First-principles data

MoTa₄W₅ [P4/mmm] / DFT (PBEsol) / formation energy per atom -0.10 eV/atom
Pb2InTaO6 [P4/mmm] / MACE-MPA-0 (machine-learned potential) / formation energy per atom -1.95 eV/atom
AlCsGaRbS₄ [C2] / PET-OMAD-S (machine-learned potential) / formation energy per atom -1.19 eV/atom
InGaSb2 [Cm] / PET-OMat-S+D3(BJ) (machine-learned potential) / formation energy per atom -0.04 eV/atom
silicon phosphide [P3̄m1] / HSE06+D3(BJ) (remark: doubtful: it includes the strain energy of another functional's geometry) / formation energy per atom -0.14 eV/atom [measured: SiP (Cmc21): formation enthalpy -62 kJ/mol (298 K, relative to white phosphorus)]
Ag₂CdS₄Zr [I4̄2m] / DFT-LDA / formation energy per atom -0.74 eV/atom
N₆Nb₅Zr [R32] / DFT (r2SCAN) / formation energy per atom -1.36 eV/atom
AlCTi₂ [R3̄m] / rev-vdW-DF2 / formation energy per atom -0.74 eV/atom
Ba₂O₆ScSn [Fm3̄m] / DFT (r2SCAN) / formation energy per atom -2.82 eV/atom
Al4PAsSb2 [Pmm2] / DFT-LDA (remark: doubtful: it includes the strain energy of another functional's geometry) / formation energy per atom -0.30 eV/atom
SnSi6C2Ge5 [R3m] / DFT-LDA / formation energy per atom 0.29 eV/atom
Ag₂K₃NaTe₃ [Amm2] / DFT (r2SCAN) / formation energy per atom -0.85 eV/atom
Co₂FeSn₃ [Cmmm] / DFT (PBEsol) (remark: not the ground state) / formation energy per atom -0.10 eV/atom
I₂O₂Pb₂Sr [C2/m] / rVV10 / formation energy per atom -1.66 eV/atom
AsCdSeTl [R3m] / RPA@r2SCAN / formation energy per atom -0.25 eV/atom
nickel digermanide [Pnnm] / SevenNet-0 (machine-learned potential) / formation energy per atom -0.18 eV/atom